{"formula": "gaseous (tert-butylimido)tris(diethylamido)niobium (Nb(NtBu)(NEt2)3)", "case": "Nb atom (bonded to 4 N), isolated molecule", "xc": "PBEsol ΔSCF on r2SCAN+rVV10 geometries", "remark": "its lab check passed, but lacked some of these elements; its calibration, in a metal, may not carry over; less sure for a transition metal in a compound", "core-level Nb 3d5/2 binding energy (from the vacuum level, calibrated to one measured line) [eV]": 209.37}